## reaction Ta(N(CH3)2)2(NH)* + H* → Ta(N(CH3)2)(NH)* + HN(CH3)2* on N-terminated ε-TaN(10-11)
RPBE//rev-vdW-DF2 results
remark: this method puts whole depositions too far uphill
reaction energy (each species adsorbed separately): 1.18 eV

## gas-phase dissociation BH3(py) → BH2(py) + H, py: pyridine
r2SCAN-D4//ωB97X-D3(BJ) results
remark: not checked against measurements
bond dissociation energy at 0 K: 2.83 eV

## α-cristobalite SiO2(101) surface with 4.9 single silanol groups per nm², surface O atom (bonded to H and Si, and to Al of the adsorbate; 0.1 Å above the adsorbate-free surface's top heavy atom) beside intact adsorbed AlMe2F, 0.61 nm⁻² coverage
r2SCAN+rVV10 results
bond length O-H: 0.97 Å
bond length O-Si: 1.68 Å
bond length O-Al (to the adsorbate): 1.95 Å

## SiCl2 adsorbed on fluorinated α-Al2O3(0001), with 15.3 bridging F per nm², coverage 0.73 per nm², intact
ωB97M-V//r2SCAN+rVV10 results
remark: not checked against measurements
adsorption energy (negative if bound): -0.32 eV

## aqueous [Bi(C2H6O7P2)(H2O)6]⁺, dodecahedral, singlet, ligand bound by 2 phosphoryl O, protonated at alcohol O and phosphoryl O ×2; ligand, in any protonation state: 1-hydroxyethane-1,1-diphosphonate
ωB97M-V/SMD//B3LYP-D4 with no outer waters results
HOMO energy: -10.071 eV
LUMO energy (may be a diffuse state): 0.511 eV
continuum solvation energy: -537.1 kJ/mol
dipole moment (about the center of mass): 28.95 D

## OH-terminated amorphous HfO2 (6.7 OH nm⁻²), reaction C3H9OSi* + H2O → C3H10OSi + OH* at a full inhibitor layer of hexamethyldisilazane (bound by SiMe3(NHSiMe3) + H* → SiC3H9* + SiC3H11N; 2.5 per nm²), surface cell area 1.19 nm²
optB88-vdW//r2SCAN+rVV10 results
remark: r2SCAN+rVV10 missed its lab check on layers' densities and losses; one patch of a glass that a learned potential made
activation barrier (from the adsorbed state): 1.07 eV
transition-state energy (relative to the separated reactants): 0.12 eV
reaction energy (from the separated reactants to the adsorbed products): -0.14 eV
reaction energy (from the separated reactants to the separated products): 0.59 eV
desorption energy of the gaseous product: 0.74 eV

## free-standing monolayer GeSe (puckered)
dielectric-dependent range-separated hybrid r2SCAN results
remark: such values missed their lab check
valence band maximum relative to the vacuum level: -5.51 eV

## Lu2AlSi2 (lutetium aluminum silicide) (space group Immm), crystal structure from r²SCAN, cell edges a, b, c in order of increasing length
r2SCAN+SOC + Boltzmann transport with a constant mean free path results
remark: the same calculation in r2SCAN missed its lab check; so anisotropic that a polycrystal's value can lie far from the mean
apparent carrier density from the size of the mean Hall coefficient at 295 K: 1.49 ×10²² cm⁻³
Hall mobility at 295 K per nm of mean free path: 2.80 cm²/(V s)

## Si–N bond-breaking reaction between HF and Si(NHSiH3)(NH2)2-NH2 (silicon nitride in the cluster approximation) under aqueous conditions, explicit solvation by 3 further H2O, 1 mol dm⁻³ etchant, by an associative mechanism
r2SCAN-D4/SMD//B3LYP-D4 results
remark: this method missed its lab check; ωB97M-V's Si-N barriers are far below those from measured etch rates
Gibbs energy barrier at 25 °C (largest rise from the reactants or any minimum reached first): 19.7 kJ/mol
log10 of the Eyring rate per bond in s⁻¹ (25 °C, 1 mol/L of etchant): 9.3

## gaseous AlHI2⁻, doublet, anion of: hydridodiiodoaluminium
ωB97X-D3(BJ) results
Hirshfeld charge on the Al atom: -0.02 e
Hirshfeld charge on the H atom: -0.21 e
Hirshfeld charge on each I atom: -0.38 e
Hirshfeld spin population on the Al atom: 0.73
Hirshfeld spin population on the H atom: 0.07
Hirshfeld spin population on each I atom: 0.10

## beta-trisilicon tetranitride, Fe interstitial, spin-polarized, total moment 2 μB at charge state 0 and 3 μB at charge state -1, not the lowest-energy structure but a metastable one at charge state 0
HSE06 results
remark: a lower electronic state was found
mass-weighted displacement ΔQ between the charge states (0/-1): 4.14 amu^½ Å
largest displacement of an atom between the charge states (0/-1): 0.47 Å

## gaseous TaCl(OH), name: chloro(hydroxo)tantalum
ωB97M-V without VV10//ωB97X-D3(BJ) results
remark: not checked against measurements; a ground state's spin is unsure
mean static electronic polarizability: 10.2 Å³